DFT results

crystal, system, theory, remark, "E_B, positive when bound, relative to interstitial H 4.7 Å deep in amorphous InGaZnO4, E_F = E_VBM of amorphous InGaZnO4 [eV]"
nitrogen on the oxygen site with added hydrogen near the interface of a-Al2O3 on a-InGaZnO4, 0.6 Å into the amorphous InGaZnO4 from interface 2, r2SCAN meta-GGA, one site in one model; includes a wider rearrangement of the stack; an unsure charge correction; its depth differs with its charge; the passivant doesn't stay bonded at the defect; not checked against measurements, -0.77